1. orthorhombic SnSiO4 [No. 20]: r²SCAN V/N 16.1 Å³/atom
2. monoclinic GeSi2N4 [No. 6], +0.5% (100) biaxial strain: GFN1-xTB (tight binding) hole conductivity effective mass (directional harmonic mean) 1.933 m_0, total energy per atom referenced to zero strain 0.547 meV/atom, average of the two in-plane principal stresses (tension taken as positive) 1.472 GPa